Formula  Symmetry  Theory  Result
Ru₂YbO₆  P3̄1m  DFT-r2SCAN  splitting between the top valence band and the next same-spin band 0.38 eV
Ir₄La₂Ge₃P  P4̄m2  DFT-r2SCAN  mean atoms-in-molecules (AIM) charge on La 1.64 e; mean atoms-in-molecules (AIM) charge on Ir -0.96 e; mean atoms-in-molecules (AIM) charge on Ge 0.28 e; mean atoms-in-molecules (AIM) charge on P -0.27 e
Rb2KCoF6  C2/m  DFT-HSE06  largest unsigned sphere-projected magnetic moment among cobalt sites 3.22 μ_B; largest unsigned sphere-projected magnetic moment among fluorine sites 0.10 μ_B
CH₈N₄O₄S  P1̄  r2SCAN+rVV10  electric field gradient (EFG) V_zz at carbon nuclei 2.64 ×10²¹ V/m²; η of the EFG at C 0.31; electric field gradient (EFG) V_zz at sulfur nuclei -1.04 ×10²¹ V/m²; η of the EFG at S 0.79; modulus of the sulfur nuclear quadrupole coupling e²Qq/h 1.74 MHz; highest pure quadrupole resonance frequency of sulfur 0.955 MHz
Ga₃Pt₄TaCa₂  P4̄m2  DFT-r2SCAN  N_3d(E_F) of Ca in states/(eV·Ca atom) 0.31; N_5d(E_F) of Ta in states/(eV·Ta atom) 1.48; N_5d(E_F) of Pt in states/(eV·Pt atom) 0.24; N_4s(E_F) of Ga in states/(eV·Ga atom) 0.046; N_4p(E_F) of Ga in states/(eV·Ga atom) 0.43
SrSb  P6₃/mmc  r2SCAN+rVV10  electric field gradient (EFG) V_zz at strontium nuclei -0.85 ×10²¹ V/m²; η of the EFG at Sr 0.00; modulus of the strontium nuclear quadrupole coupling e²Qq/h 6.24 MHz; highest pure quadrupole resonance frequency of strontium 1.04 MHz; electric field gradient (EFG) V_zz at antimony nuclei 50.7 ×10²¹ V/m²; η of the EFG at Sb 0.00
La2AlCrO6  C2/m  r2SCAN+U shifted to the HSE06 gap  direct absorption edge (α = 1 μm⁻¹) 5.07 eV; theoretical absorption onset energy minus bandgap 0.59 eV; direct absorption edge (α = 10 μm⁻¹) 5.49 eV; linear absorption coefficient (direct transitions, 589 nm) 0.00 per μm; photovoltaic efficiency limit of a 0.5 μm film from direct optical transitions 0.0 %
CrHgKCl₆  P3̄1c  DFT-HSE06  theoretical min. direct gap 3.94 eV; theoretical E_g^SOC 3.89 eV
C33H20  I-4  r2SCAN+rVV10  number of electrons in occupied 2p states per C atom 3.1; occupied C 2p band center relative to the valence band maximum -4.73 eV; number of electrons in occupied 1s states per H atom 0.7; occupied H 1s band center relative to the valence band maximum -6.02 eV
ZrCuF₆  P1̄  r2SCAN shifted to the HSE06 gap  direct absorption edge (α = 1 μm⁻¹) 4.78 eV; theoretical absorption onset energy minus bandgap 0.06 eV; direct absorption edge (α = 10 μm⁻¹) 6.50 eV; linear absorption coefficient (direct transitions, 589 nm) 0.00 per μm; photovoltaic efficiency limit of a 0.5 μm film from direct optical transitions 0.0 %
CuK₂Cs₄Si₂O₈  P4₂/mnm  DFT-r2SCAN  magnetization M 0.1 Bohr magnetons per atom
IrVGe  P6̄m2  DFT-r2SCAN  minimum iridium–germanium bond distance d_min 2.44 angstrom; d_NN(V–V) 2.81 angstrom